| crystal | system | theory | remark | energy change of reaction from isolated reactants to adsorbed products [eV] |
|---|---|---|---|---|
| bare TiN(100) | reaction [C2H3O2]* + WF6 → F* + [C2H3O2]WF5* at a full inhibitor layer of acetic acid (bound by AcOH → C2H3O2* + ½ H2; 5.6 per nm²), 1.78 nm² cell | optB88-vdW//r²SCAN+rVV10 | not checked against measurements | -0.64 |